DFT results

PBE0-D3(BJ)//ωB97X-D3(BJ) run on reaction TaCl5(AsH3)(g) → TaCl5(g) + AsH3(g) (remark: not checked against measurements) finished: bond dissociation energy at 0 K = 0.53 eV
r²SCAN-D4//ωB97X-D3(BJ) run on gas-phase ion-pair formation e⁻ + GeMe3(StBu) → GeMe2(StBu)⁺ + CH3⁻ + e⁻ (remark: not checked against measurements) finished: thermochemical threshold energy at 0 K = 9.16 eV
LAK on r²SCAN geometries run on amorphous oxide with a metal composition of In:Ga:Zn = 1:3:2, O vacancy (charge +1) (remark: not checked against measurements; a learned potential made the glass; such forms are almost never the stable ones; some sites may ionize in a larger cell) finished: standard deviation of the whole ESR pattern from In, Ga and H hyperfine splittings (mean over 35 sites) = 148.6 mT, standard deviation of the whole ESR pattern from In, Ga and H hyperfine splittings (lowest of 35 sites) = 33.5 mT, standard deviation of the whole ESR pattern from In, Ga and H hyperfine splittings (highest of 35 sites) = 486.4 mT, scatter (1σ) of the standard deviation of the whole ESR pattern from In, Ga and H hyperfine splittings (over 35 sites) = 135.5 mT
B2GP-PLYP-D3(BJ)//ωB97X-D3(BJ) run on gas-phase ion-pair process e⁻ + Hf(CF3)Cl3 → HfCl3⁺ + CF3⁻ + e⁻ (remark: not checked against measurements) finished: thermochemical threshold energy at 0 K = 9.24 eV
HISS run on ordinary In–O bond in the vicinity of the interface of amorphous HfO2 on amorphous InGaZn4O7, 0.7 Å into the amorphous InGaZn4O7 from interface 2, total charge 0, reaction: among the atoms of In-O + H2O, a step that breaks Zn-O, O-Hf, Hf-O, Hf-O and O-H and forms In-O, Zn-O, Hf-O and O-H (remark: one path at one site in one model; not checked against measurements) finished: reaction energy (final less initial state) = 0.19 eV
rev-vdW-DF2 run on CH3CH(CH3)NCCH3 on the Ni/Si-terminated (111) surface of NiSi finished: net Bader charge on the adsorbate = -0.97 e, work function change on adsorption (one adsorbate per 1.16 nm²) = -1.06 eV, highest harmonic wavenumber of the adsorbate = 3016 cm-1
RPBE on rescaled r²SCAN geometries run on gold (No. 225) (remark: not checked against measurements) finished: bulk ballistic conductance per area at 300 K (along [011]) = 0.873 ×10¹⁵ S/m²
HSE run on α-silicon nitride, interstitial H (H_i), using elemental reference phases for the atomic chemical potentials (remark: a lower state may be missing; not checked against measurements) finished: formation energy with Fermi level in mid gap = 1.12 eV, most stable charge with Fermi level in mid gap = 1 e, formation energy with Fermi level at valence band top (charge +1) = -1.94 eV, formation energy with Fermi level at valence band top (charge -1) = 5.43 eV
r²SCAN+rVV10 run on S-covered NiAl(110) at a coverage of 4.3 S atoms/nm², starting from the clean surface, 0.92 nm^2 surface supercell (remark: from a provisional projection) finished: mean ICOHP of the intact back bonds to Ni before the modification (surface Al bonded to 1 S of the added atoms) = -1.42 eV, mean ICOHP of the intact back bonds to Ni after the modification (surface Al bonded to 1 S of the added atoms) = -1.31 eV
B2GP-PLYP-D3(BJ)//ωB97X-D3(BJ) run on gas-phase electron-impact dissociative ionization TiClI + e⁻ → I⁺ + TiCl + 2e⁻ (remark: not checked against measurements; includes a large, rough spin-orbit shift) finished: thermochemical threshold energy at 0 K = 13.97 eV
LAK on r²SCAN geometries run on amorphous In-Ga oxide (In:Ga = 1:1), O atom (bonded to 2 In and 1 Ga; 3.00 Å from the defect) at interstitial H (charge -1; as H on metal; nearest metals Ga at 1.7 Å, In at 2.0 Å, Ga at 2.7 Å, In at 3.3 Å and In at 3.3 Å) (remark: such values missed their lab check; a learned potential made the glass; usually not the lowest form at this charge) finished: quadrupole coupling C_Q of ¹⁷O = 3.04 MHz
a collision-limit estimate on PBE0-D3(BJ) run on gas-phase reaction [Mg(SMe)2]2 → 2 Mg(SMe)2 (remark: not checked against measurements) finished: log10 of an upper bound on the high-pressure rate constant in s⁻¹ (200 °C) = -4.5, log10 of an upper bound on the high-pressure rate constant in s⁻¹ (300 °C) = -0.3, log10 of an upper bound on the high-pressure rate constant in s⁻¹ (400 °C) = 2.5
optB88-vdW//r²SCAN+rVV10 run on Si(100)-(2×1), with one H on each dimer atom, reaction Si-H* + HfI4 → Si-HfI3* + HI, 1.18 nm² cell (remark: r2SCAN+rVV10 missed its lab check on barriers) finished: activation barrier (from the adsorbed state) = 1.69 eV, transition-state energy (relative to the separated reactants) = 1.06 eV
scalar-relativistic r²SCAN run on an isolated pair of neutral C and S atoms, lowest electronic state found, head-on collision, by centre-of-mass energy (remark: not checked against measurements) finished: distance of closest approach (at 1000 eV) = 0.3021 Å
PBEsol (partly with r²SCAN force constants) + T-matrix and Boltzmann transport run on indium gallium zinc oxide (No. 160), Sb at the Zn position (SbZn), ordered host, defect charge +3, carrier scattering of phonons omitted, direction-averaged (remark: the same calculation in r2SCAN missed its lab check on dopants that give free carriers; the defect's scattering is probably a little low; the real, disordered material conducts heat much less well) finished: threshold defect concentration (lowering the lattice thermal conductivity at 300 K by 10%) = 2.6e+19 cm⁻³, threshold defect concentration (lowering the lattice thermal conductivity at 300 K by 50%) = 5e+20 cm⁻³
scalar-relativistic r²SCAN run on an isolated pair of neutral Ge and Sn atoms, lowest electronic state found, the interaction energy over the bare nuclei's repulsion (remark: not checked against measurements) finished: screening function (0.3 Å apart) = 0.126, screening function (0.35 Å apart) = 0.0993, screening function (0.4 Å apart) = 0.0801, screening function (0.45 Å apart) = 0.0639, screening function (0.5 Å apart) = 0.0506, screening function (0.6 Å apart) = 0.0334